formula & space group & case & method & remark & result \\
\hline
Mn$_{2}$Cd$_{2}$SeTe$_{3}$ & P3m1, No. 156 & - & DFT (PBEsol) & not the ground state & lowest optical phonon at the zone centre (negative if imaginary) 23.12 cm⁻¹ \\
InLaSi & P6$_{3}$/mmc, No. 194 & - & PET-OMat-S (machine-learned potential) & - & lowest optical phonon at the zone centre (negative if imaginary) -54.92 cm⁻¹ \\
Al$_{2}$AgNi & R3m, No. 160 & - & vdW-DF2 & - & lowest optical phonon at the zone centre (negative if imaginary) 61.74 cm⁻¹ \\
CdPtF6 & R-3 & - & r2SCAN meta-GGA & - & lowest optical phonon at the zone centre (negative if imaginary) 118.7 cm⁻¹ \\
AlScY$_{2}$N$_{4}$ & Pmmm, No. 47 & - & r2SCAN meta-GGA & - & lowest optical phonon at the zone centre (negative if imaginary) -311.8 cm⁻¹ \\
CuAu-ordered CuInS2 & P-4m2 & -1.5% biaxial strain in the (110) plane & SevenNet-l3i5+D3(BJ) (machine-learned potential) & - & lowest optical phonon at the zone centre (negative if imaginary) 55.06 cm⁻¹ \\
TiSn2Se6 & C2/m & - & rVV10 & - & lowest optical phonon at the zone centre (negative if imaginary) -91.23 cm⁻¹ \\
Ga$_{2}$Cu$_{2}$SeTe$_{3}$ & C2, No. 5 & -2.4% equibiaxial strain in (001) & r2SCAN meta-GGA & - & lowest optical phonon at the zone centre (negative if imaginary) 58.91 cm⁻¹ \\
CdHg5S2Se4 & P1 & - & Stillinger-Weber (force field) & - & lowest optical phonon at the zone centre (negative if imaginary) 51.59 cm⁻¹ \\
RhAg$_{2}$KF$_{6}$ & R$\bar{3}$, No. 148 & - & r2SCAN meta-GGA & - & lowest optical phonon at the zone centre (negative if imaginary) 58.18 cm⁻¹; mean electronic relative permittivity 2.824; long-wavelength refractive index (mean over directions) 1.681; birefringence (extraordinary less ordinary index) -0.016 \\
BeNa$_{2}$GeSe$_{3}$S & P1, No. 1 & +0.75% equibiaxial strain in (001) & r2SCAN meta-GGA & - & lowest optical phonon at the zone centre (negative if imaginary) 68.76 cm⁻¹; mean electronic relative permittivity 5.031; long-wavelength refractive index (mean over directions) 2.243 \\
Y$_{2}$O$_{2}$Se & P$\bar{3}$m1, No. 164 & -2% axial strain in the [11$\bar{2}$0] direction & r2SCAN meta-GGA & - & lowest optical phonon at the zone centre (negative if imaginary) 138.7 cm⁻¹; mean lattice thermal conductivity at 300 K 15.93 W/(m K); lattice thermal conductivity across the c axis at 300 K 16.91 W/(m K); lattice thermal conductivity along the c axis at 300 K 13.99 W/(m K); mean lattice thermal conductivity at 300 K with a single isotope of each element 16.66 W/(m K) \\